1. Nb3AlC (0 0 1) surface [Cmcm]: RPA, on RPBE's structures adsorption energy of CO in the RPA -2.52 eV
2. ZrTi3N4 [Cmmm], (201) surface, sites: 2: RPA, on RPBE's structures adsorption energy of CO in the RPA -0.47 eV
3. AlZr3N2 (0001) surface [P63/mmc]: RPA, on RPBE's structures adsorption energy of CO in the RPA -3.12 eV
4. AgMg2InS4 (0 1 0) surface [Pmn21], sites: 1: the study of adsorption in the RPA (on RPBE's orbitals and r²SCAN's structures) adsorption energy of CO in the RPA -0.34 eV
5. TiRh2Cu (1 1 1) surface [P4/mmm]: RPA, on RPBE's structures adsorption energy of CO in the RPA -1.77 eV
6. L10 TiGa [P4/mmm], (110) surface: RPA, on RPBE's structures adsorption energy of CO in the RPA -1.15 eV
7. Sc5Ti3N8 [R-3m], (01-12) surface: RPA, on RPBE's structures adsorption energy of CO in the RPA -0.31 eV
8. MgBe2P2 (0001) surface [P-3m1], sites: 1: the study of adsorption in the RPA (on RPBE's orbitals and r²SCAN+rVV10's structures) adsorption energy of CO in the RPA -0.23 eV
9. CuAlTe2 [I-42d], (110) surface, sites: 1: the study of adsorption in the RPA (on RPBE's orbitals and r²SCAN+rVV10's structures) adsorption energy of CO in the RPA -0.47 eV
10. L12 LaPd3 (1 1 1) surface [Pm-3m]: RPA, on RPBE's structures adsorption energy of CO in the RPA -1.02 eV
11. YNi2Ge2 (1 1 2) surface [I4/mmm], sites: 2: RPA, on RPBE's structures adsorption energy of CO in the RPA -1.27 eV
12. Ag4In (1 2 1) surface [I4/m]: RPA, on RPBE's structures (remark: relaxed again to a volume 8% larger than its try's) adsorption energy of CO in the RPA 0.06 eV
13. TaRu3 (0001) surface [P63/mmc], sites: 2: RPA, on RPBE's structures adsorption energy of CO in the RPA -1.59 eV
14. Ag2HgSnTe2S2 (1 0 0) surface [C2], sites: 1: RPA, on RPBE's structures (remark: relaxed again to a volume 11% larger than its try's) adsorption energy of CO in the RPA 0.20 eV
15. Ti3TaN2 [Cmcm], (100) surface: RPA, on RPBE's structures adsorption energy of CO in the RPA -2.29 eV
16. MgPd6Pb [P4/mmm], (001) surface, sites: 2: RPA, on RPBE's structures adsorption energy of CO in the RPA -1.50 eV
17. TiWB (0 1 0) surface [Cmcm], sites: 2: RPA, on RPBE's structures adsorption energy of CO in the RPA -2.98 eV
18. Hf2BBi (0001) surface [P63/mmc]: RPA, on RPBE's structures adsorption energy of CO in the RPA -2.79 eV
19. Sr2AuP [P21/m], (010) surface: RPA, on RPBE's structures (remark: relaxed again to a volume 8% larger than its try's) adsorption energy of CO in the RPA -0.31 eV
20. Pt3Bi4S2 (10-10) surface [P31m], sites: 2: RPA, on RPBE's structures (remark: relaxed again to a volume 13% larger than its try's) adsorption energy of CO in the RPA -0.76 eV
21. PrMg2Ni7Al2 [R-3m], (10-14) surface: RPA, on RPBE's structures adsorption energy of CO in the RPA -1.44 eV
22. SrMg3Ga (0 1 0) surface [P21/m]: RPA, on RPBE's structures adsorption energy of CO in the RPA -0.74 eV
23. La3Mg3Ru2 (1 0 0) surface [C2/m]: RPA, on RPBE's structures adsorption energy of CO in the RPA -1.54 eV
24. Zr3AlC (0 0 1) surface [Cmcm]: RPA, on RPBE's structures adsorption energy of CO in the RPA -2.39 eV
25. CaPd2Si2 (1 1 2) surface [I4/mmm], sites: 1: RPA, on RPBE's structures adsorption energy of CO in the RPA -0.30 eV
26. Ti5Al2Sn (0 0 1) surface [I4/mmm]: RPA, on RPBE's structures adsorption energy of CO in the RPA -3.04 eV
27. ThCo2B2 [I4/mmm], (001) surface: RPA, on RPBE's structures adsorption energy of CO in the RPA -2.32 eV
28. Zr5PdSb3 (10-10) surface [P63/mcm]: RPA, on RPBE's structures adsorption energy of CO in the RPA -1.90 eV
29. Hf2Nb2C3 (3 1 -1) surface [C2/m]: RPA, on RPBE's structures adsorption energy of CO in the RPA -2.15 eV
30. Mg3Hf2In3 (0 0 1) surface [Pmmm]: RPA, on RPBE's structures adsorption energy of CO in the RPA -2.32 eV
31. TiGe2O6 (1 1 0) surface [C2/c], sites: 1: the study of adsorption in the RPA (on RPBE's orbitals and r²SCAN's structures) adsorption energy of CO in the RPA -0.23 eV
32. ZrSn2 (0 0 1) surface [Fddd], sites: 2: RPA, on RPBE's structures adsorption energy of CO in the RPA -0.90 eV